First-principles data

Ru₂Co₅Ni (I4/mmm)
functional: HSE06 hybrid DFT
remark: doubtful: the cell isn't fully relaxed
formation energy: -0.04 eV per atom

AgTi₇ (Fm-3m)
functional: DFT (PBEsol)
formation energy: 0.08 eV per atom

ZrTa₃Pt₂Ge₄ (P1), 44% unlike-species pairs, P1 ordering
functional: PET-OMAD-S (machine-learned potential)
formation energy: -0.48 eV per atom

PdPt₂Ni₈ (C2/m)
functional: DFT (PBEsol)
formation energy: -0.02 eV per atom

IrPtNiGa (P4/nmm)
functional: MACE-MPA-0 (machine-learned potential)
formation energy: -0.29 eV per atom

TeS₂ (P-3m1)
functional: r2SCAN meta-GGA
remark: doubtful: it includes the strain energy of another functional's geometry
formation energy: 0.07 eV per atom

TiRu₃Al₅ (Imm2)
functional: WC
remark: doubtful: it includes the strain energy of another functional's geometry
formation energy: -0.30 eV per atom

C₂H₆Cd (P2₁/c)
functional: DFT-LDA
remark: doubtful: it includes the strain energy of another functional's geometry
formation energy: -0.10 eV per atom

HgSnSeTe (Amm2)
functional: DFT-LDA
remark: doubtful: it includes the strain energy of another functional's geometry
formation energy: -0.12 eV per atom

LiHfRhGe (F-43m)
functional: r2SCAN meta-GGA
formation energy: -0.77 eV per atom

rock-salt YSe (Fm-3m)
functional: DFT-LDA
formation energy: -1.95 eV per atom

ZnSnSb2 (I-42d)
functional: BEEF-vdW
formation energy: -0.07 eV per atom

WHf₃S₄Se₄ (Cm), 33% unlike-species pairs, Cm ordering
functional: r2SCAN meta-GGA
formation energy: -1.35 eV per atom

YScCu2Te4 (P2/m)
functional: MACE-MPA-0+D3(BJ) (machine-learned potential)
formation energy: -0.81 eV per atom

L12 Pd3Au (Pm-3m)
functional: DFT (PBEsol)
formation energy: -0.05 eV per atom

Rb₂LiPF₆ (Fm-3m)
functional: PET-MAD-S 1.6+D3(BJ) (machine-learned potential)
formation energy: -2.69 eV per atom

Ti4C2AsSe (P-6m2)
functional: HSE06 hybrid DFT
formation energy: -1.14 eV per atom

MoFe2Ni5 (I4/mmm)
functional: r2SCAN meta-GGA
remark: doubtful
formation energy: 0.07 eV per atom

CaPbTe₂ (P4/mmm)
functional: DFT (PBEsol)
formation energy: -1.00 eV per atom

TaCu₂In (P4/mmm)
functional: HSE06 hybrid DFT
remark: doubtful: it includes the strain energy of another functional's geometry
formation energy: 0.11 eV per atom

Sc₂AsPO₆ (R3m)
functional: DFT (PBEsol)
formation energy: -2.51 eV per atom

Co₆PtGe₄ (P3m1)
functional: SevenNet-0 (machine-learned potential)
formation energy: -0.15 eV per atom

Rb2SrCdAs2 (P-4m2)
functional: PET-OMAD-S (machine-learned potential)
formation energy: -0.61 eV per atom

TiNbRu3Al3 (Pmm2)
functional: DFT-LDA
remark: doubtful: it includes the strain energy of another functional's geometry
formation energy: -0.38 eV per atom

Nb3S2 (I4/mmm)
functional: optB88-vdW
formation energy: -0.88 eV per atom

Ca₂RuSbO₆ (C2/m)
functional: DFT (PBEsol)
formation energy: -2.03 eV per atom

CdRuGa (Cmcm)
functional: r2SCAN meta-GGA
formation energy: -0.03 eV per atom

rutile SnO2 (P42/mnm)
functional: r2SCAN meta-GGA
formation energy: -1.90 eV per atom
measured: formation enthalpy -138.8 kcal/mol, or -2.006 eV/atom (rutile)

CoPtZrSi₂ (F222)
functional: PET-OMat-S (machine-learned potential)
formation energy: -0.84 eV per atom

TlInBiH (P3m1)
functional: RPA@r2SCAN
formation energy: 0.11 eV per atom

Sr₂CuZn₂Sb₃ (P6₃/mmc)
functional: GAM
formation energy: -0.26 eV per atom

Ni₄AgGa (Cmmm)
functional: HSE06 hybrid DFT
formation energy: 0.10 eV per atom